When an ultrathin sheet of Ge$_2$PBr (under an in-plane biaxial strain of +2%) is calculated with DFT (PBEsol), the mean distance to the nearest neighbour is 2.482 Å, the height between the outermost atoms is 8.365 Å, the shortest distance from Br to its first shell of neighbours is 2.665 Å and the longest distance from Br to its first shell of neighbours is 2.665 Å.

We ran rev-vdW-DF2 on WNbSe3Te (P3m1) (+3% biaxial strain in the (0001) plane, other dimensions held) (remark: doubtful) and found that its energy relative to the unstrained cell is 21.72 meV/atom.

When tetragonal yttrium oxide chloride (under biaxial strain of +3% in the (001) plane) is calculated with MACE-MPA-0 (machine-learned potential), the energy relative to the unstrained cell is 9.289 meV/atom and the mean in-plane stress, positive in tension is 2.847 GPa.

When Ba2TiSnO6 (P4/mmm) is calculated with DFT (r2SCAN), the volume is 13.5 Å³ per atom.